DFT results

[HSEsol] alpha-Na2B4O7: calculated band gap E_g = 6.4 eV
[B3LYP] La3CuO2S3 (Pnma): calculated band gap E_g = 2.4 eV